Simulation summary

HfZrO4 (space group Pc), Sc on Hf's site next to interstitial H, net spin 1 μB at charge -1 and 0 μB at charge -2
functional: r2SCAN
remark: one charge is never the lowest (negative U); such values missed their lab check
ΔE_rel at q = -1, initial geometry q = -2: 1.95 eV

a free-standing (101) film of 8 cation layers cut from polar orthorhombic (Pca21) ZrO2, polar axis c, in-plane lattice relaxed, with areas as cut, bare, faces named by its polarization as cut
functional: r²SCAN+rVV10
remark: not checked against measurements; the film left that phase as it relaxed, and what it became depends on the search
effective CN in cation plane 5, counted from the surface toward which the polarization points: 6.8

porous OSG (SiCOH) network of composition Si27C18O45H54 with three Si atoms for every two methyl groups, reaction Si-CH3 + CH3OH → Si-OCH3 + CH4 of one molecule with one Si-CH3 bond, transition-state structure for one Si–C bond (initially 1.84 Å) chosen for its low-lying TS, where the attacked Si has 3 O and 1 C neighbors and the leaving C has 3 H and 1 Si, at 111°, 111° and 112° to the bond
functional: r²SCAN+rVV10
remark: the glass is a bond-switching model
imaginary frequency (rest of the glass fixed): 1036 cm⁻¹
Si–C distance (attacked atom to leaving atom): 2.20 Å
separation between the Si under attack and the incoming molecule's O: 1.79 Å
distance of the transferred hydrogen atom from the molecule's oxygen atom: 1.10 Å
leaving C–transferred H separation: 1.50 Å

HN(CH3)2 on Al/Cu-terminated θ-CuAl2(101)
functional: detailed balance with unit sticking on rev-vdW-DF2
remark: this method missed its lab check on binding energies
log10 k_des(200 °C) in s⁻¹: 5.5
log10 k_des(300 °C) in s⁻¹: 7.3
log10 k_des(400 °C) in s⁻¹: 8.6

slab model of the orthorhombic Pca21 Hf0.5Zr0.5O2 (001) surface (free-standing, 6 cation layers), polar axis c, Hf and Zr in alternating planes, 1×2 cell, with 2 OH⁻ on the positive face and 2 H⁺ on the negative face, doped with 2 Dy for Hf and 1 O vacancy per 53 Å² cell, dopants in the outermost cation layer at the negative face
functional: one-shot HSE06 on r²SCAN+rVV10 orbitals and geometries
remark: not checked against measurements; includes a lasting rearrangement of the host; sensitive to the arrangement of H; the k-mesh can miss a band edge; 4f levels left out
IP of the P+ surface: 7.52 eV
IP (P⁻ surface): 7.33 eV
electron affinity χ of the positively poled surface: 2.21 eV
EA of the negatively polarized surface: 2.02 eV
computed band gap Eg (counting any surface states): 5.31 eV

single W atom adsorbed on a pseudomorphic Ir bilayer on Ru(0001)
functional: r²SCAN+rVV10
remark: the program warned about an electronic state; the added element's arrangement is assumed
d(ad–Ir), shortest, most stable site: 2.33 Å
adsorption height at the most stable site, measured from the clean surface's topmost atom: 1.74 Å
Bader charge in the most favourable adsorption site: 0.88 e
size of the adatom's Hirshfeld spin moment at its lowest-energy binding site: 0.00 μ_B
energy in the hcp hollow less that in the fcc hollow: -0.246 eV

the gas-phase oxidative addition Ir(Me-amd)(CO)2 + CH3OH → IrH(Me-amd)(CH3O)(CO)2, Me-amd: N,N'-dimethylacetamidinate
functional: PBE0-D3(BJ)//ωB97X-D3(BJ)
remark: the same calculation in ωB97M-V missed its lab check on activation energies
singlet TS enthalpy relative to isolated reactants (T = 298 K): 147.1 kJ/mol

ZrSiO4 in non-crystalline form, reaction Si-O + NH3 → Si-NH2 + H-O of one molecule with one Si-O bond, at one 1.68 Å bond picked for a low product, with the attacked Si bonded to 4 O, and the leaving O to 1 Si and 2 Zr at angles of 101° and 129° to the bond, with the molecule beside it, before it reacts
functional: r²SCAN+rVV10
remark: a learned potential made the glass; other bonds change too
net Bader charge of the silicon atom under attack: 3.22 e
atoms-in-molecules (AIM) net charge of the leaving oxygen: -1.47 e
Bader charge q of the N from the incoming molecule: -1.29 e
Bader charge of the transferred hydrogen: 0.46 e

AlN(0001) with OH (θ = 3/4) and H2O (θ = 1/4) coadsorbed on separate top-layer Al atoms, surface O atom (bonded to H and Al, and to Hf of the adsorbate; donating an H bond to O; 0.1 Å above the adsorbate-free surface's top heavy atom) beside reacted Hf(NMe2)4 (turned into C8H26HfN4 (with H2 from the slab, on O)), surface coverage 1.00 nm⁻²
functional: HSE06 ΔSCF on r²SCAN+rVV10 geometries
remark: its lab check passed, but had no case like this; the slab has an unscreened polarization field; the surface is metastable, as it has a lower form; the slab's own field lowers the top's lines by roughly 0.55 eV against the substrate's; other products may be lower
O 1s binding energy (referenced to the vacuum level of the adsorbate-free surface, calibrated to one measured line): 537.03 eV

gallium zinc oxide (amorphous, 1 Ga per 1 Zn), O atom (neighbours Ga at 1.88 Å (which has 4 O), Ga at 1.91 Å (4 O), Zn at 1.91 Å (3 O); 2.35 Å from the defect) at an O vacancy (charge +2; the missing O was bonded to 1 Ga and 3 Zn; nearest metals Ga at 2.1 Å, Zn at 2.2 Å, Zn at 2.3 Å, Zn at 2.4 Å and Zn at 3.7 Å)
functional: LAK with a full core hole on r²SCAN geometries
remark: such values missed their lab check; a learned potential made the glass
chemical shift of the O K absorption edge onset vs. the same atom with the defect absent: 0.14 eV
change in oxygen K-edge X-ray absorption centroid energy from that of the same atom without the defect: 0.09 eV

amorphous In-Ga oxide (In:Ga = 1:5), O atom (bonded to 1 In and 2 Ga; 1.95 Å from the defect) at interstitial H (charge +1; as a hydroxyl; nearest metals Ga at 2.4 Å, Ga at 2.6 Å, Ga at 2.9 Å, Ga at 2.9 Å and In at 3.1 Å)
functional: HSE06 on r²SCAN geometries
remark: such values missed their lab check; a learned potential made the glass; includes a lasting rearrangement of the glass; the sign means little, as η is near 1
¹⁷O quadrupole coupling constant (C_Q): -4.35 MHz

ferroelectric orthorhombic (Pca2_1) Hf0.5Zr0.5O2 with 1.56% uncompensated oxygen vacancies (per O site), on a (111) polar-phase template at -2% epitaxial strain, in its own energetically favored orientation, one Hf16Zr16O63 quasirandom configuration
functional: PBEsol
remark: not checked against measurements
shortest edge length of the pseudo-cubic unit cell: 5.007 Å
intermediate edge length of the pseudocubic cell: 5.013 Å
length of the longest pseudocubic cell edge: 5.194 Å